Computed values

SrCaAuSi$_{3}$ (Fmmm) by DFT (r2SCAN) -> bare conduction-electron plasma energy E$_{p}$ 1.89 eV, minimum unscreened plasma energy over polarizations 1.52 eV, lowest bulk plasmon energy 13.45 eV, α$_{s}$ (opaque sample) 58 %, luminous transmittance of a 10 nm thick film 24 %, spectral width of the hyperbolic regime 0.00 eV
YSc$_{3}$Rh$_{2}$ (Pmc2$_{1}$) by DFT (r2SCAN) -> heat of formation -0.7 eV per atom
Pd$_{3}$AuO$_{6}$ (Cmmm) by DFT (r2SCAN) -> CIELAB lightness 71, redness (a*) -1, b* 1, CIELAB chroma C* 2
BiZn$_{2}$VO$_{6}$ (P$\bar{1}$) by DFT (r2SCAN) -> electron DOS effective mass 7.5 mₑ, conduction-band effective DOS at 300 K 5.2e+20 per cm³, energy separation to the next conduction band 0.01 eV, m$_{h}$ 4.3 mₑ, DOS effective mass m*$_{DOS}$ (holes) 5.7 mₑ, valence band effective density of states N$_{v}$ at 300 K 3.4e+20 per cm³
Y$_{4}$Ir$_{2}$In$_{5}$ (P2/m) by DFT (r2SCAN) -> occupation n_4d per Y atom 2.1, Y 4d-band center vs. E$_{F}$ (occupied states) -2.39 eV, occupation n_5d per Ir atom 8.1, Ir 5d-band center vs. E$_{F}$ (occupied states) -2.53 eV, occupation n_5s per In atom 1.2, In 5s-band center vs. E$_{F}$ (occupied states) -5.59 eV
Mn$_{2}$PdPt (I4/mmm) by DFT (r2SCAN) -> stiffness coefficient c$_{11}$ 236 GPa, stiffness coefficient c$_{12}$ 99.2 GPa, stiffness coefficient c$_{13}$ 137 GPa, stiffness coefficient c$_{33}$ 248 GPa, stiffness coefficient c$_{44}$ 113 GPa, stiffness coefficient c$_{66}$ 99.1 GPa
AgAu$_{2}$Sn$_{8}$ (C2/m) by DFT (r2SCAN) -> maximum ρλ over the transport axes 17.1 ×10⁻¹⁶ Ω m²
Zn$_{2}$Ti$_{3}$O$_{8}$ (R$\bar{3}$m) by DFT (r2SCAN) -> nearest-neighbour Ti–O distance 1.93 Å, nearest-neighbour Zn–O distance 1.94 Å